* sanbornite (barium disilicate): r2SCAN isochoric specific heat at 298 K 0.481 J/(g K)
* As3O9Y (Cc): r2SCAN strongest infrared line 849 cm-1, strongest infrared line's intensity 1005 km/mol, total infrared intensity 8454 km/mol, highest polar longitudinal frequency 1022 cm-1
* Fe2Co3 intermetallic (I4/mmm): PBEsol resistivity at 300 K (a) 2.5 μΩ cm, resistivity at 300 K (c) 2.4 μΩ cm
* O4SeSiY2 (Pbcm), n-type carriers: HSE06 + SOC Seebeck coefficient at 600 K (doping 1e+18 per cm³) -698 μV/K, Seebeck coefficient at 600 K (doping 1e+19 per cm³) -500 μV/K, Seebeck coefficient at 600 K (doping 1e+20 per cm³) -305 μV/K, Seebeck coefficient at 600 K (doping 1e+21 per cm³) -132 μV/K
* Na2HPO3 (disodium phosphonate) (P21/c), hole transport: HSE06 + SOC (remark: The holes are so heavy that they may hop rather than move in bands, which the calculation assumes) highest power factor over relaxation time (300 K) 4.7 ×10¹⁰ W/(m K² s), highest power factor over relaxation time (600 K) 6.1 ×10¹⁰ W/(m K² s), highest power factor over relaxation time (900 K) 6.4 ×10¹⁰ W/(m K² s)
* strontium calcium indium oxide (SrCaIn4O8) (R3m), absolute temperature 300 K: r2SCAN lattice thermal conductivity within one 100 nm grain (a) 3.4 W/(m K), lattice thermal conductivity within one 100 nm grain (b) 3.4 W/(m K), lattice thermal conductivity within one 100 nm grain (c) 3.3 W/(m K)
* orthorhombic zinc germanium dinitride (Pna21), absolute temperature 600 K: r2SCAN frequency below which heat is carried (50%) 75 cm-1, frequency below which heat is carried (90%) 145 cm-1
* calcium silver tantalum oxide (Ca2Ag3TaO6) (C2/m): r2SCAN mean phonon frequency (Ag) 104 cm-1, mean phonon frequency (Ca) 235 cm-1, mean phonon frequency (Ta) 163 cm-1, mean phonon frequency (O) 432 cm-1
* manganese indium fluoride (MnIn2F6) (P-1): r2SCAN+U vibrational free energy (50 K) 41 meV/atom, vibrational free energy (100 K) 38 meV/atom, vibrational free energy (200 K) 23 meV/atom, vibrational free energy (298 K) -2 meV/atom, vibrational free energy (600 K) -119 meV/atom, vibrational free energy (1000 K) -333 meV/atom
* Ba2FO3V (Pmmn): r2SCAN+U highest phonon frequency 672 cm-1, highest longitudinal phonon frequency at gamma 668 cm-1, mean phonon frequency 257 cm-1, Debye temperature of the mean phonon frequency 494 K, widest phonon gap 0 cm-1, zero point energy 47.9 meV/atom
* AgS3Sn2Te (R-3m), n-type carriers: HSE06 + SOC Seebeck coefficient at 600 K (doping 1e+18 per cm³) -300 μV/K, Seebeck coefficient at 600 K (doping 1e+19 per cm³) -400 μV/K, Seebeck coefficient at 600 K (doping 1e+20 per cm³) -225 μV/K, Seebeck coefficient at 600 K (doping 1e+21 per cm³) -70 μV/K
* sodium osmium oxide (Na5OsO6) (C2/m): PBEsol+U electronic permittivity 8.90, ionic permittivity 9.29, refractive index 2.98, birefringence 1.605, reflectance below the gap 0.248, electronic polarisability 24.8 Å³ per formula unit
* spinel zinc thiochromite, absolute temperature 600 K: r2SCAN frequency below which heat is carried in 100 nm grains (50%) 81 cm-1, frequency below which heat is carried in 100 nm grains (90%) 190 cm-1
* double perovskite CoFeLa2O6 (R-3): r2SCAN+U rms displacement at 298 K (O, c) 0.093 Å, rms displacement at 298 K (O, perpendicular to c) 0.083 Å
* As4GeSiZn2 (I-42m), n-type carriers: HSE06 + SOC highest power factor over relaxation time (300 K) 3.6 ×10¹⁰ W/(m K² s), highest power factor over relaxation time (600 K) 12 ×10¹⁰ W/(m K² s), highest power factor over relaxation time (900 K) 30 ×10¹⁰ W/(m K² s)
* Si2Te3 (silicon sesquitelluride) (P-31m): r2SCAN+rVV10 states at Fermi level with spin-orbit coupling 0.42 per eV per atom